First-principles data

According to r²SCAN+rVV10, monoclinic NaTi2S4 (P2/m, #10) has a crystallographic density Dx of 2.96 g/cm^3, an atomisation energy per atom of 4.92 eV/atom and a density of states at the Fermi energy of 0.447 per eV per atom.

According to r²SCAN, marcasite-type RuTe2 (Pnnm) has a crystallographic density Dx of 8.53 g/cm^3, a ΔE vs. competing phases of -398 meV per atom and an atomisation energy per atom of 4.01 eV/atom. In the lab, RuTe2 (pyrite, Pa-3) shows a density of 9.066 g/cm³.

At the r²SCAN+D4 level, monoclinic HgTiMoO6 (Cm, #8) shows a crystallographic density Dx of 6.32 g/cm^3.

At the r²SCAN+rVV10 level, Mg3PbS (Pm-3m) shows a crystallographic density Dx of 4.62 g/cm^3, an atomisation energy per atom of 2.75 eV/atom and a density of states at the Fermi energy of 0.079 per eV per atom.

According to optB86b-vdW, PbHgO2 (R-3m) has a crystallographic density Dx of 8.79 g/cm^3 and a ΔE vs. competing phases of 36 meV per atom.

At the r²SCAN+rVV10 level, orthorhombic calcium bromide chloride (CaBrCl) (Pmn21, #31) shows a crystallographic density Dx of 2.90 g/cm^3, a ΔE vs. competing phases of 12 meV per atom and an atomisation energy per atom of 4.21 eV/atom.

According to r²SCAN, Rb2AgYF6 (I4/m) has a crystallographic density Dx of 4.34 g/cm^3, a ΔE vs. competing phases of 39 meV per atom and an atomisation energy per atom of 4.57 eV/atom.

According to r²SCAN+rVV10, NaPH2Se4 (Fdd2) has a crystallographic density Dx of 3.44 g/cm^3, a ΔE vs. competing phases of 54 meV per atom and an atomisation energy per atom of 2.80 eV/atom.

According to r²SCAN, trigonal PbZn19Sn2S19 (P3m1, #156) has a crystallographic density Dx of 4.51 g/cm^3, a ΔE vs. competing phases of 29 meV per atom, an atomisation energy per atom of 3.16 eV/atom and a density of states at the Fermi energy of 0.03 per eV per atom.

At the r²SCAN+rVV10 level, orthorhombic IrSeBr (Pmmn, #59) shows a crystallographic density Dx of 8.37 g/cm^3, a ΔE vs. competing phases of 41 meV per atom and an atomisation energy per atom of 4.26 eV/atom.

At the r²SCAN+rVV10 level, hexagonal KZnBi (P63/mmc, #194) shows a crystallographic density Dx of 5.32 g/cm^3, a ΔE vs. competing phases of -29 meV per atom, an atomisation energy per atom of 2.08 eV/atom and a density of states at the Fermi energy of 0.01 per eV per atom.

At the optB86b-vdW level, trigonal stannous iodide (SnI2) (P-3m1, #164) shows a crystallographic density Dx of 5.09 g/cm^3 and a ΔE vs. competing phases of -254 meV per atom. When SnI2 (C2/m) is measured, the density is 5.28 g/cm³ (298 K).

At the r²SCAN level, cubic CsY(SeO3)2 (Pa-3, #205) shows a crystallographic density Dx of 4.55 g/cm^3, a ΔE vs. competing phases of -30 meV per atom and an atomisation energy per atom of 4.62 eV/atom.

According to r²SCAN, monoclinic SrAlSiN3 (Cc, #9) has a crystallographic density Dx of 4.18 g/cm^3, a ΔE vs. competing phases of 5 meV per atom and an atomisation energy per atom of 5.54 eV/atom. Experiment gives SrAlSiN3 (orthorhombic, Cmc21) a density of 4.145 g/cm³ (calculated from X-ray cell).

According to r²SCAN, hexagonal SrPd9Sb2P3 (P-62m, #189) has a crystallographic density Dx of 8.55 g/cm^3, a ΔE vs. competing phases of 261 meV per atom, an atomisation energy per atom of 3.96 eV/atom and a density of states at the Fermi energy of 0.39 per eV per atom.

According to r²SCAN, orthorhombic LiMgVO4 (Cmcm, #63) has a crystallographic density Dx of 3.04 g/cm^3, a ΔE vs. competing phases of 134 meV per atom and an atomisation energy per atom of 5.36 eV/atom.

According to r²SCAN, Mg2CdSb2 (P3m1) has a crystallographic density Dx of 5.09 g/cm^3, a ΔE vs. competing phases of 20 meV per atom and an atomisation energy per atom of 2.27 eV/atom.

At the r²SCAN level, hexagonal NbMnSi (P-62m, #189) shows a crystallographic density Dx of 6.78 g/cm^3, a ΔE vs. competing phases of 11 meV per atom, an atomisation energy per atom of 5.38 eV/atom and a density of states at the Fermi energy of 0.56 per eV per atom.

At the rev-vdW-DF2 level, tetragonal Na2PtBr4 (I4/m, #87) shows a crystallographic density Dx of 4.66 g/cm^3 and a ΔE vs. competing phases of 72 meV per atom.

According to PBEsol, trigonal Li4Ag2Te3 (P-3m1, #164) has a crystallographic density Dx of 5.04 g/cm^3.

According to r²SCAN+rVV10, cubic TlTaO3 (Pm-3m, #221) has a crystallographic density Dx of 10.97 g/cm^3, a ΔE vs. competing phases of 75 meV per atom and an atomisation energy per atom of 6.29 eV/atom.

At the r²SCAN level, tetragonal Hf3P (I-4, #82) shows a crystallographic density Dx of 12.40 g/cm^3, a ΔE vs. competing phases of 13 meV per atom, an atomisation energy per atom of 6.47 eV/atom and a density of states at the Fermi energy of 0.47 per eV per atom.

According to r²SCAN+rVV10, SiO2 (P21) has a crystallographic density Dx of 2.10 g/cm^3, a ΔE vs. competing phases of 29 meV per atom and an atomisation energy per atom of 6.53 eV/atom. In the lab, SiO2 (hexagonal) shows a density of 2650 kg/m³ (298 K). In the lab, SiO2 (α-quartz, P3221) shows a cohesive energy of 1859 kJ/mol (298 K, enthalpy of atomisation from thermochemical data).

According to r²SCAN+rVV10, tetragonal Na2CdSiSe4 (I-4, #82) has a crystallographic density Dx of 3.86 g/cm^3 and an atomisation energy per atom of 3.31 eV/atom.

According to r²SCAN, tetragonal Lu2Au3Hg (P4mm, #99) has a crystallographic density Dx of 15.49 g/cm^3, an atomisation energy per atom of 4.02 eV/atom and a density of states at the Fermi energy of 0.225 per eV per atom.

According to r²SCAN, alpha-Na3PO4 (P-421c) has a crystallographic density Dx of 2.79 g/cm^3, a ΔE vs. competing phases of -149 meV per atom and an atomisation energy per atom of 4.62 eV/atom. Experiment gives it a cohesive energy of 3550.7 kJ/mol (enthalpy of atomisation at 298.15 K).

According to r²SCAN, hexagonal Cs3GaTe3 (P63/m, #176) has a crystallographic density Dx of 3.59 g/cm^3 and an atomisation energy per atom of 2.73 eV/atom.

According to r²SCAN, cubic Li2IrSn (F-43m, #216) has a crystallographic density Dx of 8.88 g/cm^3, a ΔE vs. competing phases of -31 meV per atom and a density of states at the Fermi energy of 0.37 per eV per atom.

According to r²SCAN+rVV10, tetragonal ScNiC (P42/mmc, #131) has a crystallographic density Dx of 4.97 g/cm^3, a ΔE vs. competing phases of 47 meV per atom, an atomisation energy per atom of 6.08 eV/atom and a density of states at the Fermi energy of 0.40 per eV per atom.

At the r²SCAN level, tetragonal Li5Cu5Zn6Ga4 (I-4, #82) shows a crystallographic density Dx of 6.44 g/cm^3, a ΔE vs. competing phases of 63 meV per atom, an atomisation energy per atom of 2.55 eV/atom and a density of states at the Fermi energy of 0.21 per eV per atom.

At the r²SCAN+rVV10 level, monoclinic SiBrCl (P21/m, #11) shows a crystallographic density Dx of 2.69 g/cm^3, a ΔE vs. competing phases of 61 meV per atom and an atomisation energy per atom of 3.47 eV/atom.

According to r²SCAN+rVV10, tetragonal Ca4Bi2O (I4/mmm, #139) has a crystallographic density Dx of 5.40 g/cm^3, a ΔE vs. competing phases of -65 meV per atom and an atomisation energy per atom of 4.16 eV/atom.